* Cr2 Mn1 Se4 (space group #12), at 600 K: r²SCAN median free path (heat carriers) 9.1 nm, median speed (heat carriers) 2.3 km/s, median lifetime (heat carriers) 4.1 ps
* YGaO3 (space group C2/c), at 300 K: r²SCAN median free path (heat carriers) 36 nm, median speed (heat carriers) 2.9 km/s, median lifetime (heat carriers) 11 ps
* O11 Tb2 Te4 (space group #15), at 300 K: r²SCAN median free path (heat carriers) 31 nm, median speed (heat carriers) 2.3 km/s, median lifetime (heat carriers) 13 ps
* Cl4 Nb1 (space group #12), at 300 K: r²SCAN+rVV10 median free path (heat carriers) 12 nm, median speed (heat carriers) 2.3 km/s, median lifetime (heat carriers) 4.8 ps
* Sr3MnTi2O9 (space group P-3m1), at 600 K: r²SCAN+U median free path (heat carriers) 1.7 nm, median speed (heat carriers) 3.9 km/s, median lifetime (heat carriers) 0.45 ps
* Ba1 O5 Pt1 Sm2 (space group #127), at 300 K: r²SCAN median free path (heat carriers) 12 nm, median speed (heat carriers) 2.4 km/s, median lifetime (heat carriers) 5.6 ps
* Al1 Cu1 S1 Se1 (space group #9), at 300 K: r²SCAN median free path (heat carriers) 170 nm, median speed (heat carriers) 2.6 km/s, median lifetime (heat carriers) 58 ps
* MgNiGeO4 (space group Imma), at 300 K: r²SCAN+U median free path (heat carriers) 140 nm, median speed (heat carriers) 4.3 km/s, median lifetime (heat carriers) 36 ps
* F7 Sc1 Sr2 (space group #14), at 300 K: r²SCAN median free path (heat carriers) 14 nm, median speed (heat carriers) 2.8 km/s, median lifetime (heat carriers) 4.4 ps
* GdPdBi (space group F-43m), at 300 K: r²SCAN+rVV10 median free path (heat carriers) 32 nm, median speed (heat carriers) 1.8 km/s, median lifetime (heat carriers) 14 ps
* B2 O9 S2 (space group #5), at 600 K: r²SCAN+rVV10 median free path (heat carriers) 7.1 nm, median speed (heat carriers) 3.4 km/s, median lifetime (heat carriers) 2.1 ps
* PdSeO4 (space group C2/c), at 600 K: r²SCAN median free path (heat carriers) 7.9 nm, median speed (heat carriers) 2.5 km/s, median lifetime (heat carriers) 3.1 ps